| Formula | Symmetry | System | Functional | Remark | ΔE$_{sub}$ [eV] |
|---|---|---|---|---|---|
| Co2PtPdSi2 | P-4m2 | Au substituting for Pd, 1 in 4 | GGA-PBE | - | 0.87 |
| TaMoS$_{2}$Se$_{2}$ | P3m1 | Cl on the Se site (next to 3 Mo), 1 in every 8 substituted | PET-OMat-S (machine-learned potential) | doubtful: it includes the strain energy of another functional's geometry | 0.32 |
| SiGe | Cm | Bi substituting for Ge (site 2 of 7), 1 in 21 | PW91 | doubtful: it includes the strain energy of another functional's geometry | 1.57 |
| Ge$_{6}$Si | C2/m | Bi on the Ge site (site 4 of 6), 1 in every 36 substituted | GGA-PBEsol | doubtful: it includes the strain energy of another functional's geometry | 1.33 |
| Cd$_{2}$HgS$_{3}$ | P3m1 | In on the Hg site (site 2 of 2), 1 in every 6 substituted | GGA-PBE | doubtful: it includes the strain energy of another functional's geometry | -0.58 |
| Mg2Zn2S3Te | Amm2 | Al substituting for Zn, 1 in 8 | TPSS | doubtful: it includes the strain energy of another functional's geometry | 0.76 |
| chalcopyrite AgInSe2 | I-42d | Mg substituting for Ag, 1 in 8 | r²SCAN | - | -1.38 |
| TaSnS2Se2 | Pm | P substituting for S (next to 2 Sn and 1 Ta), 1 in 8 | MACE-MPA-0 (machine-learned potential) | doubtful: it includes the strain energy of another functional's geometry | 1.33 |
| NbW$_{2}$MoSe$_{8}$ | Pmm2 | S on the Se site (next to 2 Mo and 1 W), 1 in every 16 substituted | r²SCAN | doubtful: it includes the strain energy of another functional's geometry | -0.36 |
| Al4TeSeS2 | P3m1 | Si on the Al site (Si_Al) (site 3 of 4), 1 of 16 replaced | MACE-MPA-0+D3(BJ) (machine-learned potential) | - | 1.04 |
| Mg$_{2}$AsH | P4/mmm | Se on the As site, 1 in every 8 substituted | GGA-PBE | doubtful: it includes the strain energy of another functional's geometry | -0.86 |
| CsCl-type SiCo | Pm-3m | Ag substituting for Co, 1 in 16 | SevenNet-l3i5 (machine-learned potential) | - | 3.56 |